First-principles data

substitutional Ir on the Ti site in amorphous Ti$_{42}$C$_{17}$N$_{41}$, mean across local environments, one per site / DFT (r2SCAN) (remark: not checked against measurements; a learned potential made the glass; sites were chosen for an easy hop of the host's atom) / migration barrier into a neighboring Ti vacancy 1.05 eV
reaction Mo(PhEt)* → Mo* + PhEt* on Mo(110) precovered with 8.0 O per nm², 1.12 nm² cell, PhEt: ethylbenzene / RPBE//rev-vdW-DF2 (remark: the layer rearranges into a higher form than its reference, and a lower one may exist; only an estimate, as no saddle converged) / reverse barrier referenced to the products adsorbed separately 0.36 eV
InGaZnO$_4$ (amorphous), O atom (bonded to 4 Zn; to 1 Ga and 2 Zn without the defect; 3.58 Å from the defect) at an O vacancy (charge 0; the missing O was bonded to 2 Ga and 1 Zn; nearest metals Ga at 2.3 Å, Zn at 2.7 Å, Ga at 3.1 Å, Ga at 3.2 Å and Zn at 3.5 Å) / HSE06 on r2SCAN geometries (remark: such values missed their lab check; a learned potential made the glass; includes a lasting rearrangement of the glass) / nuclear quadrupole coupling constant C_Q of ¹⁷O 4.14 MHz
gas-phase reaction Al(CH3CH(CH2)CH3)Cl2 → AlCl2 + CH3CH(CH2)CH3 / r2SCAN+rVV10//PBE0-D3(BJ) (remark: not checked against measurements) / heat of reaction, ΔH, at 298 K 305.0 kJ/mol
the aqueous cleavage of the Si-O bond of Si(OH)3-OH by NH3, 3 further explicit waters, etchant at 1 mol/L, associative path / PBE0-D3(BJ)/SMD//B3LYP-D4 (remark: this method missed its lab check) / Gibbs energy of activation at 25 °C taken as the largest increase from the reactants or any preceding minimum 103.5 kJ/mol / log10 of the Eyring rate constant per bond (s⁻¹) at 25 °C and 1 M etchant -5.3
wurtzite GaN with In on 16.7% of the cation sites, (0001) film at +1% biaxial strain, one quasi-random Ga40In8N48 cell / r2SCAN+rVV10 / average Z*$_{Born}$(Ga) for directions perpendicular to c 2.68 e / mean c-axis Born effective charge of Ga 2.79 e / average Z*$_{Born}$(In) for directions perpendicular to c 2.77 e / mean c-axis Born effective charge of In 2.97 e / average Z*$_{Born}$(N) for directions perpendicular to c -2.69 e / mean c-axis Born effective charge of N -2.82 e
theta-aluminum(III) oxide, aluminum monovacancy, charge -1, spin 1, on the Al site with 4 O at a mean 1.77 Å, about C2h symmetry, nucleus: O with 4 Al at 1.80 to 2.05 Å, 2.62 Å from the atom with the most spin, mean of 4 alike / hybrid DFT (HSE06) / p-orbital spin population in the atom's PAW sphere 0.026 electrons
H/Si(100)-(2×1) with H-Si-Si-H dimers, etch step (*Si)2(*SiH)SiH + H2O2(g) → (*Si)2SiH(OH) + *SiH(OH) (H2O2 breaking the Si-Si dimer bond; biaxially strained by +2%), cell area 1.23 nm² / r2SCAN+rVV10 / dipole moment change Δμ$_z$ per cell (z pointing out of the surface, after minus before the step, any volatile product removed) 0.06 e Å
Ti2PbC (P63/mmc) / TASK (remark: not checked against measurements) / total Fermi surface area, summed over both spins 24.0 Å⁻² / average Fermi velocity 5.49 ×10⁵ m/s / N(E$_F$) 0.502 states/(eV atom)
monoclinic hafnium(IV) oxide, oxygen monovacancy neighboring zirconium on the hafnium site, O sublattice position coordinated by 3 Hf atoms, mean separation 2.08 Å, total spin magnetization 1 μB (charge state +1), 0 μB (charge state 0), metastable state of the 0 defect / HISS (remark: such barriers missed their lab check, and real ones can be far lower) / height of the crossing point above the initial-state minimum in the configuration coordinate diagram, electron capture at q = +1 0.18 eV / non-radiative electron-capture barrier by Marcus theory, starting from charge state +1 0.14 eV
pristine C54 TiSi$_2$(001), C atom (in C4F5; bonded to 2 C, and to Ti of the surface) of reacted octafluorocyclobutane (split into F (on Ti), C4F5 (on Ti) and 2 × F (on Si and Ti)), at a coverage of 0.64/nm² / r2SCAN ΔSCF on r2SCAN+rVV10 geometries (remark: its lab check passed, but had no case like this; the thin slab distorts; the surface is metastable, as it has a lower form; other products may be lower) / C 1s core-electron binding energy (CEBE) from E$_F$ on a scale anchored to one measured line 283.40 eV
hydroxylated ($\bar{1}$11) surface of monoclinic ZrO$_2$, with 4.5 bridging OH groups per nm², reaction O-H* + Hf(NMe2)4 → O-Hf(NMe2)3* + HNMe2 (Hf(NMe2)4 = tetrakis(dimethylamido)hafnium) at a full inhibitor layer of butanethiol (bound by BuSH + OH* → C4H9S* + H2O; 3.0 per nm²), less one molecule per cell,, surface cell area 1.33 nm² / r2SCAN+rVV10 (remark: not checked against measurements; an unconfirmed saddle) / apparent activation energy relative to the separated reactants -0.83 eV / surface reaction barrier starting from the adsorbed state 0.68 eV / ΔE$_{TS}$ = E$_{TS}$(with inhibitor) − E$_{TS}$(without inhibitor), best site on each surface 1.64 eV